Simulation summary

Al3 Be12 Mg12 P47 Si22 (space group P1); LAK; average volume per atom 19.1 Å³/atom
Ir1 Pt1(102) slab (space group P4/nmm), slab: large; DFT (r2SCAN); r²SCAN ΔE_ads(N) -0.26 eV; r²SCAN ΔE_ads(O) 0.61 eV; r2SCAN adsorption energy of N relative to that of O -0.87 eV
Cs2 Cu1 Nb1 Te4 (space group C2); DFT (r2SCAN); theoretical bandgap energy 1.15 eV
B2 Ga1 Hf2 Sn1 (space group Imm2); DFT (r2SCAN); modulus of elasticity in shear 99 GPa; tensile modulus 241 GPa
Sr3AsN (space group Pnma), (121) surface; DFT (r2SCAN); specific surface energy 0.72 J/m2
Fe3 Ga1 Mn1(012) slab (space group P21/m); DFT (r2SCAN); specific surface energy 2.09 J/m2
B16 La15 Pt44 (space group I4/mmm); DFT (r2SCAN); heat of formation -0.95 eV/atom
VW4 (space group I4/m); DFT (r2SCAN); modulus of elasticity in shear 134 GPa; tensile modulus 350 GPa